Computed values

one Zn atom filling a single Ti vacancy 4.7 Å beneath the Si-terminated (111) facet of TiSi$_{2}$ (C54), axes a < b < c by rev-vdW-DF2 (remark: the clean surface is partly reconstructed) => Δz of Zn from the topmost clean-surface atoms (positive outward) -4.86 angstrom, off-centre displacement of the zinc atom 0.19 angstrom, minimum Zn–Si interatomic distance 2.51 angstrom, Bader charge on Zn 0.18 e, greatest distance moved by a host atom 0.17 angstrom
K-Au compound KAu$_{5}$ (P6/mmm, No. 191), r2SCAN structure by r²SCAN+SOC + Boltzmann transport with a constant mean free path (remark: the same calculation in r2SCAN missed its lab check) => ordinary low-field Hall coefficient R$_{H}$ for B ∥ a at 295 K (negative for electrons) -1.42 ×10⁻¹⁰ m³/C, low-field ordinary Hall coefficient R$_{H}$ at 295 K for B ∥ c -4.14 ×10⁻¹⁰ m³/C, direction-averaged ordinary low-field Hall coefficient R$_{H}$ at 295 K (negative for electrons) -2.33 ×10⁻¹⁰ m³/C
Sb_Si defect in the topmost plane of the Si-terminated (111) surface of CoSi$_{2}$ by rev-vdW-DF2 => Δz of Sb from the topmost clean-surface atoms (positive outward) 0.58 angstrom, off-centre displacement of the antimony atom 0.58 angstrom, minimum Sb–Co interatomic distance 2.53 angstrom, minimum Sb–Si interatomic distance 2.98 angstrom, Bader charge on Sb 0.28 e, greatest distance moved by a host atom 0.05 angstrom
SiOCH, modeled as methylated amorphous SiO$_{2}$ with 2.8 Si-CH$_{3}$ and 1.4 OH per nm², reaction O-H* + Ru(PhEt)(Et-chd) → O-Ru(PhEt)(Et-chd·H)* (Ru(PhEt)(Et-chd) = (1-ethyl-1,4-cyclohexadiene)(ethylbenzene)ruthenium), 1.45 nm² cell by HSE06-D3(BJ)//r²SCAN+rVV10 (remark: not checked against measurements; one patch of a glass that a learned potential made; the slab may have a lower form) => ΔE, separated reactants → adsorbed products -0.52 eV
amorphous mixed oxide of indium, gallium and zinc in the atomic proportions 1:1:4, Zn atom (bonded to 4 O; 3.86 Å from the defect) at an O vacancy holding one H (charge -1; as H on metal; the missing O was bonded to 1 In and 3 Zn; nearest metals Ga at 1.5 Å, In at 1.8 Å, Zn at 2.5 Å, Zn at 2.6 Å and Zn at 3.3 Å) by r2SCAN meta-GGA (remark: such values missed their lab check; a learned potential made the glass; metals trap two of the electrons, and in HSE06 such forms are almost never as stable as charge +1; the sign means little, as η is near 1) => C_Q (e²qQ/h) of ⁶⁷Zn 21.5 MHz, electric-field-gradient (EFG) asymmetry η 0.93
t-Hf$_{0.5}$Zr$_{0.5}$O$_{2}$ (P42/nmc) with 3.12% N on the anion sites and 1.56% compensating O vacancies (per O site), clamped to the polar phase's (001) plane at 0% biaxial strain, in its own lowest orientation, one quasi-random Hf16Zr16O61N2 cell by r²SCAN+rVV10 (remark: the tetragonal cell is distorted, and is tetragonal only on average) => density 8.215 g/cm^3, effective infrared-active mode frequency 201 cm^-1
the gas-phase dissociative ionization e⁻ + Si(OH)2(OMe)2 → Si(OH)(OMe)2 + OH⁺ + 2 e⁻ by ωB97M-V//ωB97X-D3(BJ) (remark: not checked against measurements) => thermochemical onset at 0 K 18.90 eV
amorphous mixed oxide of indium, gallium and zinc in the atomic proportions 5:1:3, In atom (with a share of the trapped electrons; neighbours O at 2.13, 2.23, 2.29, 2.31 and 2.50 Å; nearest metal In at 2.98 Å; 1.99 Å from the defect) at an O vacancy (charge 0; the missing O was bonded to 2 In, 1 Ga and 1 Zn; nearest metals In at 1.6 Å, In at 2.0 Å, Zn at 2.5 Å, Ga at 2.8 Å and Zn at 3.6 Å) by HSE06 on r²SCAN geometries (remark: such values missed their lab check, which had only other elements; a learned potential made the glass) => indium-115 quadrupolar coupling C_Q 172 MHz, electric-field-gradient (EFG) asymmetry η 0.44
amorphous In-Ga-Zn oxide (In:Ga:Zn = 3:1:2), O atom (bonded to 3 In and 1 Ga; 3.26 Å from the defect) at an O vacancy (charge +2; the missing O was bonded to 1 In, 1 Ga and 2 Zn; nearest metals Zn at 2.3 Å, In at 2.7 Å, Zn at 2.7 Å, Ga at 2.9 Å and Ga at 3.3 Å) by LAK on r²SCAN geometries (remark: such values missed their lab check; a learned potential made the glass) => NQCC C_Q for ¹⁷O 3.25 MHz
gas-phase dissociative ionization e⁻ + MeNH2 → CH3⁺ + NH2 + 2 e⁻, parent molecule: methylamine by PBE0-D3(BJ)//ωB97X-D3(BJ) => thermochemical onset at 0 K 13.49 eV
Σ61 (650)[001] symmetric tilt grain boundary in fcc Cu by r2SCAN meta-GGA (remark: a lower structure may exist; may depend on the cell's size) => minimum Cu-Cu distance 2.30 angstrom
the gas-phase dissociative ionization e⁻ + Ag(MeCp) → Ag + MeCp⁺ + 2 e⁻ by r²SCAN-D4//ωB97X-D3(BJ) (remark: not checked against measurements; a ground state's spin is unsure) => thermochemical onset at 0 K 9.22 eV